Simulation summary

hexagonal ordered LaZn1.5Cd0.5 (P-6m2) / PET-OMat-S (machine-learned potential) (remark: doubtful: the cell and its end members may not have kept one structure) / ΔE_mix vs. P6/mmm LaCd2 and P6/mmm LaZn2 16.38 meV/atom